TiN(100) (clean surface), reaction ZrCp(NMe2)3 → Zr(C5H5)(NMe2)2* + NMe2* (ZrCp(NMe2)3 = (cyclopentadienyl)tris(dimethylamido)zirconium) at a full inhibitor layer of aniline (bound by aniline → C6H6N* + ½ H2; 4.5 per nm²), less one molecule per cell,, 1.78 nm² cell
functional: optB88-vdW//r2SCAN+rVV10
remark: not checked against measurements
ETS relative to the separated reactants: 0.84 eV
activation barrier from the adsorbed state: 1.88 eV
transition-state energy difference between the inhibited and uninhibited surfaces (inhibited − uninhibited, each at its best site): 2.27 eV
reaction energy to the adsorbed products, relative to the separated reactants: -0.73 eV

Mo(110) surface covered by half a monolayer of oxygen on triply coordinated sites in a (2×1) pattern, reaction MoO2Cl2 → MoO2Cl* + Cl*, 1.12 nm² cell
functional: RPBE//r2SCAN+rVV10
remark: r2SCAN+rVV10 missed its lab check on barriers; a lower path may exist; its electronic state is in doubt; other bonds change too; the path was followed in a higher electronic state
ETS relative to the separated reactants: -0.02 eV

bare ruthenium(0001), reaction Ru(EtCp)2 → C14H17Ru* + H* (by C-H scission; Ru(EtCp)2 = bis(ethylcyclopentadienyl)ruthenium) at a full inhibitor layer of octylphosphonic acid (bound by OctPO3H2 → PC8H18O3* + ½ H2; 5.7 per nm²), 1.57 nm² cell
functional: r2SCAN+rVV10
remark: not checked against measurements; a structure isn't fully relaxed; a surface atom is drawn up, over an unknown barrier; from a constrained structure, not a true saddle
ETS relative to the separated reactants: 12.02 eV
activation barrier from the adsorbed state: 12.49 eV
transition-state energy difference between the inhibited and uninhibited surfaces (inhibited − uninhibited, each at its best site): 14.31 eV

bare copper(111), reaction Mo(PhEt)2 → Mo(PhEt)* + PhEt* (Mo(PhEt)2 = bis(ethylbenzene)molybdenum), 1.48 nm² cell
functional: r2SCAN+rVV10
remark: this method missed its lab check on barriers; a structure isn't fully relaxed; the path was followed in a higher electronic state; the saddle covers only part of the step
ETS relative to the separated reactants: -0.18 eV

bare tungsten(110), reaction Hf(OtBu)4 → Hf(OtBu)3* + OtBu* (Hf(OtBu)4 = tetrakis(tert-butoxo)hafnium) at a full inhibitor layer of butanethiol (bound by BuSH → C4H9S* + ½ H2; 6.1 per nm²), 1.48 nm² cell
functional: r2SCAN+rVV10
remark: not checked against measurements; a surface atom is drawn up, over an unknown barrier; from a constrained structure, not a true saddle
ETS relative to the separated reactants: 9.51 eV
activation barrier from the adsorbed state: 10.13 eV
transition-state energy difference between the inhibited and uninhibited surfaces (inhibited − uninhibited, each at its best site): 12.42 eV

a-HfO₂ (6.7 OH/nm²), reaction MoOCl4 → MoOCl3* + Cl*, 1.19 nm² cell
functional: ωB97M-V//r2SCAN+rVV10
remark: r2SCAN+rVV10 missed its lab check on barriers; a lower path may exist; a proton moves first, over the path's highest saddle; one patch of a glass that a learned potential made; other bonds change too
transition-state energy (relative to the separated reactants, after a proton's move): -1.79 eV

bare cobalt(0001), reaction Ru(tmm)(CO)3 → Ru(tmm)(CO)2* + CO* (Ru(tmm)(CO)3 = tricarbonyl(trimethylenemethane)ruthenium) at a full inhibitor layer of trimethoxy(propyl)silane (bound by Si(nPr)(OMe)3 → SiC6H15O3* + ½ H2; 1.4 per nm²), 1.47 nm² cell
functional: rev-vdW-DF2//r2SCAN+rVV10
remark: not checked against measurements; from a constrained structure, not a true saddle; the inhibitors move aside, over an unknown barrier
ETS relative to the separated reactants: -2.22 eV
transition-state energy difference between the inhibited and uninhibited surfaces (inhibited − uninhibited, each at its best site): 0.19 eV

NiAl(110) (clean surface), reaction MoO2Cl2 → MoO2Cl* + Cl* at a full inhibitor layer of butanethiol (bound by BuSH → C4H9S* + ½ H2; 6.5 per nm²), 0.92 nm² cell
functional: r2SCAN+rVV10
remark: not checked against measurements; an inhibitor lifts off the surface, over an unknown barrier; from a constrained structure, not a true saddle; includes a rearrangement of the surface; the inhibitors move aside, over an unknown barrier; the top may be a constrained point on the way into the layer
ETS relative to the separated reactants: 0.55 eV
activation barrier from the adsorbed state: 1.17 eV
transition-state energy difference between the inhibited and uninhibited surfaces (inhibited − uninhibited, each at its best site): 3.09 eV

a-SiO₂ (4.1 OH/nm²), reaction O-H* + Ru(tmm)(CO)3 → O-Ru(CO)3(tmm·H)* (Ru(tmm)(CO)3 = tricarbonyl(trimethylenemethane)ruthenium) at a full inhibitor layer of 1,3-diisopropylimidazol-2-ylidene (bound by IiPr + H* → C9H17N2*; 0.7 per nm²), 1.45 nm² cell
functional: HSE06-D3(BJ)//r2SCAN+rVV10
remark: not checked against measurements; one patch of a glass that a learned potential made; the slab has a lower form
ETS relative to the separated reactants: 0.43 eV
activation barrier from the adsorbed state: 1.13 eV
transition-state energy difference between the inhibited and uninhibited surfaces (inhibited − uninhibited, each at its best site): 0.31 eV
reaction energy to the adsorbed products, relative to the separated reactants: -0.76 eV

wurtzite CoO(0001) with 5.7 bridging OH per nm² (a model of cobalt's native oxide), reaction O-[C6H11]* + Hf(NMe2)4 → O-Hf(NMe2)3* + [C6H11]NMe2* (Hf(NMe2)4 = tetrakis(dimethylamido)hafnium) at a full inhibitor layer of 3-hexyne (bound by hexyne + H* → C6H11*; 2.8 per nm²), less one molecule per cell,, 1.40 nm² cell
functional: rev-vdW-DF2//r2SCAN+rVV10
remark: not checked against measurements; an unconfirmed saddle; this method nearly closes the oxide's gap
ETS relative to the separated reactants: 0.74 eV
activation barrier from the adsorbed state: 1.53 eV

rutile SnO₂(110) bearing 4.7 on-top (terminal) OH and 4.7 bridging OH per square nanometre, reaction O-H* + MoO2Cl2 → O-MoO2Cl* + HCl at a full inhibitor layer of (dimethylamino)trimethylsilane (bound by SiMe3(NMe2) + H* → SiC3H9* + C2H7N; 2.3 per nm²), less one molecule per cell,, 1.29 nm² cell
functional: optB88-vdW//r2SCAN+rVV10
remark: not checked against measurements; sensitive to the slab's thickness
ETS relative to the separated reactants: -0.17 eV
activation barrier from the adsorbed state: 0.67 eV
transition-state energy difference between the inhibited and uninhibited surfaces (inhibited − uninhibited, each at its best site): -0.03 eV
reaction energy to the adsorbed products, relative to the separated reactants: -0.51 eV
overall reaction energy, separated reactants to separated products: -0.15 eV

bare platinum(111), reaction [C5H4N]* + MoO2Cl2 → Cl* + [C5H4N]MoO2Cl* at a full inhibitor layer of pyridine (bound by pyridine → C5H4N* + ½ H2; 4.2 per nm²), 1.67 nm² cell
functional: r2SCAN+rVV10
remark: not checked against measurements; an unconfirmed saddle
ETS relative to the separated reactants: 0.71 eV

a-TiO₂ (4.1 OH/nm²), reaction O-[C3H9Si]* + TiCl4 → O-TiCl3* + [C3H9Si]Cl at a full inhibitor layer of (dimethylamino)trimethylsilane (bound by SiMe3(NMe2) + H* → SiC3H9* + C2H7N; 3.4 per nm²), less one molecule per cell,, 1.46 nm² cell
functional: r2SCAN+rVV10
remark: not checked against measurements; one patch of a glass that a learned potential made
ETS relative to the separated reactants: 0.24 eV
activation barrier from the adsorbed state: 1.33 eV
reaction energy to the adsorbed products, relative to the separated reactants: -0.19 eV
overall reaction energy, separated reactants to separated products: -0.10 eV

bare cubic TaN(100), distorted, reaction MoO2(acac)2 → C10H13MoO6* + H* (by C-H scission, on the surface's metal atoms; MoO2(acac)2 = bis(acetylacetonato)dioxomolybdenum), 1.54 nm² cell
functional: RPBE//r2SCAN+rVV10
remark: r2SCAN+rVV10 missed its lab check on barriers; a structure isn't fully relaxed; crowded by its periodic images; its electronic state is in doubt; other bonds change too; the ideal slab's distortion is peculiar to this cell
ETS relative to the separated reactants: -3.19 eV

bare amorphous Al2O3, reaction RuCp2 → Ru(C5H5)* + C5H5* (RuCp2 = bis(cyclopentadienyl)ruthenium), 1.11 nm² cell
functional: optB88-vdW//r2SCAN+rVV10
remark: r2SCAN+rVV10 missed its lab check on barriers; a lower path may exist; one patch of a glass that a learned potential made
ETS relative to the separated reactants: 1.16 eV

amorphous Si₃N₄ with 4.3 NH₂ and 4.3 NH per 100 Å² of surface, reaction Ru(tmm)(CO)3 → Ru(tmm)(CO)2* + CO (Ru(tmm)(CO)3 = tricarbonyl(trimethylenemethane)ruthenium) at a full inhibitor layer of pinacolborane (bound by HBpin + H* → BC6H12O2* + H2; 1.7 per nm²), 1.16 nm² cell
functional: ωB97M-V//r2SCAN+rVV10
remark: not checked against measurements; from a constrained structure, not a true saddle; its edge-sharing tetrahedra may be unusually reactive; one patch of a glass that a learned potential made; the constraint may raise the top; the slab has a lower form
ETS relative to the separated reactants: 2.20 eV
activation barrier from the adsorbed state: 2.84 eV
transition-state energy difference between the inhibited and uninhibited surfaces (inhibited − uninhibited, each at its best site): 1.35 eV